Compound & Case & Theory & Remark & Result \\
\hline
Ga$_{2}$O$_{3}$ (amorphous) & O atom (neighbours Ga at 1.90 Å (which has 4 O), Ga at 1.92 Å (4 O), Ga at 1.97 Å (5 O); 2.55 Å from the defect) at an O vacancy (charge +1; the missing O was bonded to 3 Ga; nearest metals Ga at 1.7 Å, Ga at 1.9 Å, Ga at 2.1 Å, Ga at 3.0 Å and Ga at 3.5 Å) & DFT-r2SCAN & a learned potential made the glass; this form is never the stable one in HSE06 & net s spin on the atom (in its PAW sphere) 0.010 electrons; net p spin on the atom (in its PAW sphere) 0.042 electrons \\
bare Ir(111) & Si atom (in C3H9Si; bonded to 3 C, and to Ir of the surface) of reacted SiMe3Cl (split into C3H9Si (on Ir) and Cl (on Ir)), coverage 0.98 per nm² & r²SCAN+rVV10 & other products may be lower & bond length Si-C 1.88 Å; bond length Si-Ir (to the surface) 2.42 Å; height above the adsorbate-free surface's top heavy atom 2.5 Å \\